First-principles data

According to DFT-PBEsol, the band of the O-H stretch of weakly hydrogen-bonded OH bonded to Si (the higher in wavenumber of 2 such; 4 modes per cell) at the reacting site after the step O-MoOCl3* + H2O → O-MoOCl2(OH)* + HCl (earlier: MoOCl4 binds at O-H and loses Cl as HCl) on α-cristobalite SiO2(101) surface with 4.9 single silanol groups per nm² (lateral cell size 1.6 nm²) (remark: such values missed their lab check in r2SCAN+rVV10; the product may have lower forms) has a harmonic band position averaged over modes with intensities as weights of 3535 cm^-1.
At the DFT-PBEsol level, the band of the symmetric Si-C stretch of CH3 bonded to Si (one mode per cell) at the reacting site after the step SiMe3Cl → SiMe3* + Cl* on TiN(100) (bare) (lateral cell size 1.2 nm²) (remark: such values missed their lab check in r2SCAN+rVV10; the product may have lower forms) shows a harmonic frequency ω of 597 cm^-1.